DFT results

RbAlSi3O8 (P1) was studied in the learned potential PET-MAD, at its own relaxed structure and not DFT's, where its MLIP-relaxed volume equals 16.39 Å3/atom, its formation energy ΔEf with structures relaxed and evaluated by a machine-learned interatomic potential equals -3.020 eV per atom and its formation energy with respect to competing phases, with relaxations and energies from the same ML interatomic potential equals 29 meV/atom. Within r²SCAN, RaPb4WO8 (I-4) is found to have a magnetic moment of 0.00 μB per atom. Within r²SCAN, FeMnLaBaO6 (F-43m, No. 216) is found to have a calculated VBM–CBM gap of 0.80 eV. Pb2ReTcO6 (Imma) was studied in r²SCAN, where its density equals 9.37 g/cm3, its formation energy with respect to competing phases equals 15 meV/atom, its cohesive energy equals 5.13 eV per atom and its total density of states (TDOS) at EF equals 0.16 per eV per atom. Pt2EuAs2 (P4/nmm, No. 129) was studied in r²SCAN, where its largest site-resolved magnetic moment equals 6.78 μB, its magnetization equals 0.00 T, its magnitude of the spin polarisation of the Fermi-level density of states equals 0.0 % and its energetic preference for ferromagnetism over the lowest-lying alternative ordering equals -11 meV per magnetic atom. Within derived from the RPA on formation and cohesion (on PBEsol's orbitals), Ni2CaGe2 (I4/mmm, No. 139) is found to have an E_form(RPA) normalised by the number of Ca atoms of -2.52 eV. YCrCl6 (R3) was studied in r²SCAN+rVV10, where its density equals 2.86 g/cm3 and its cohesive energy equals 4.11 eV per atom. NbTe2I2 (P-1) was studied in HSE06, where its calculated VBM–CBM gap equals 1.14 eV. SiNH (P213, No. 198) was studied in r²SCAN, where its mean atomic volume equals 9.2 Å3/atom. Within r²SCAN+U, CeNiF6 (R-3) is found to have a bulk elastic modulus of 13 GPa. Within r²SCAN, KLiBeF4 (P31c) is found to have a density of 2.32 g/cm3, a formation energy with respect to competing phases of -1 meV/atom and a cohesive energy of 4.72 eV per atom. OsGe4P4 (P1, No. 1) (compare: mixture) was studied in PBE against the same mixture, where its energy above the competing phase assemblage with the Perdew-Burke-Ernzerhof functional equals 45 meV/atom. Li3BiO4 (P42/mnm) was studied in r²SCANh, where its calculated VBM–CBM gap equals 2.67 eV. ThCo2P2 (P4/nmm) was studied in r²SCAN, where its formation energy equals -1.04 eV per atom. Within HSE06, Cs2Ba3Cu2Sb2S10 (C2/m) is found to have a calculated VBM–CBM gap of 2.41 eV. Within GGA-PBE, NbGeSb (P4/nmm, No. 129) is found to have a mean atomic volume of 19.4 Å3/atom.